Calculated properties

Task: estimate the HSE result for Be on Al's site next to interstitial H in wurtzite AlN (space group P63mc) (charge -1, spin 1/2, about Cs symmetry, nucleus: Al with 4 N at 1.90 to 1.92 Å and 1 H at 1.94 Å, 1.94 Å from the atom with the most spin, mean of 2 alike) (remark: this charge is never the stable one; the isotropic part lacks core polarization).
Answer: a_iso(²⁷Al) -16.8 MHz and ²⁷Al anisotropic hyperfine constant b (A∥ = a + 2b) 1.83 MHz

Task: estimate the HSE result for Hf on Al's site next to a vacancy of Al in theta-Al2O3 (space group C2/m) (charge -1, spin 1/2, on the Al site with 4 O at a mean 1.77 Å and the Al site with 6 O at a mean 1.93 Å, about Cs symmetry, nucleus: Al with 4 O at 1.75 to 1.79 Å, 4.33 Å from the atom with the most spin, mean of 2 alike) (remark: the isotropic part lacks core polarization).
Answer: a_iso(²⁷Al) 0.77 MHz and ²⁷Al anisotropic hyperfine constant b (A∥ = a + 2b) 0.36 MHz